Computed values

NiO₄Ta [#109]; r²SCAN+U shifted to the HSE06 gap; refractive index for 589 nm light polarised normal to the c axis: 3.92; index of refraction for c-polarized light (589 nm): 3.74
Sc6Ru5Sb [Immm]; r2SCAN; interband ε2 at 0.5 eV: 74; interband ε2 at 0.75 eV: 49; interband ε2 at 1 eV: 38; interband ε2 at 1.25 eV: 28; interband ε2 at 1.5 eV: 21; interband ε2 at 2 eV: 15